| formula | space group | theory | result |
|---|---|---|---|
| K3Y3Sb4 | I-43d | r²SCAN | net magnetization 0.00 μ_B/atom |
| GaVO4 (01-11) surface | P3_121 | r²SCAN+U | surface energy per unit area 0.85 J/m² |